Calculated properties

We ran r²SCAN on Al$_2$LuLaO$_6$ (P$\bar{3}$m1) (at 9 GPa) and found that its volumetric strain is -4.612 %.
When Ti$_6$ZrN$_7$ (C2/m) is calculated with PBE, the calculated bandgap is 0.00 eV.
We ran PBE on Al$_5$NbTi$_2$ (Pmm2) and found that its average volume per atom is 16.2 Å³ per atom.
We ran PBEsol on Ba3HfSn2O9 (P4/mmm) (+1% uniaxial strain along [110]) and found that its a-axis lattice constant is 4.153 angstrom, its length of lattice vector c is 12.33 angstrom, its crystallographic density D$_x$ is 7.588 g/cm³, its nearest-neighbor distance averaged over all atoms is 2.234 angstrom, its shortest O–X distance (X in the first shell) is 2.051 angstrom and its maximum distance from O to its first-shell neighbors is 2.077 angstrom.
When TiVW2N2 (C2221) is calculated with r²SCAN, the DOS within ~0.4 eV of E$_F$ is 0.407 states/eV per atom and the total-energy difference E − E(ordered Imm2) is -3.686 meV atom⁻¹.
We ran PBE+D3(BJ) on SnGeSe$_4$ (P2/m) (-3% biaxial strain in the (100) plane) and found that its a-axis lattice constant is 6.115 angstrom, its b is 3.611 angstrom, its length of lattice vector c is 6.273 angstrom, its crystallographic density D$_x$ is 6.081 g/cm³, its nearest-neighbor distance averaged over all atoms is 2.589 angstrom and its shortest Ge–X distance (X in the first shell) is 2.573 angstrom.
We ran PBEsol on Sn$_2$PbBaO$_6$ (P4/mmm) and found that its Hill shear modulus is 90.33 GPa, its polycrystalline Young's modulus (Hill) is 227.4 GPa, its second-order elastic constant C$_{11}$ is 285.4 GPa, its second-order elastic constant C$_{12}$ is 94.52 GPa and its second-order elastic constant C$_{13}$ is 91.03 GPa.
We ran PBEsol on TaBiCa$_2$O$_6$ (P4/mmm) and found that its average volume per atom is 14.8 Å³ per atom.
We ran r2SCAN+rVV10 on LiInO2 (I41/amd) and found that its average volume per atom is 10.8 Å³ per atom.
When SrMn2Al2O7 (C2/c) is calculated with PBE+U, the ΔE$_f$ is -2.73 eV per atom.
We ran optB88-vdW on Nb$_8$CN$_7$ (C2/m) (+1% uniaxial strain along [100]) and found that its DOS within ~0.4 eV of E$_F$ is 0.285 states/eV per atom.
We ran PBE on Cd$_2$Au (Fm$\bar{3}$m) and found that its DOS within ~0.2 eV of E$_F$ is 0.410 states/eV per atom and its Fermi velocity averaged over the Fermi surface is 10.87 10⁵ m/s.